C₄Ge₄PbSi₆Sn (space group Pm) by RPBE (remark: doubtful: it includes the strain energy of another functional's geometry) -> alloy formation enthalpy from the Pm parent compounds SnSi₃C₂Ge₂ and PbSi₃C₂Ge₂ 42.98 meV per atom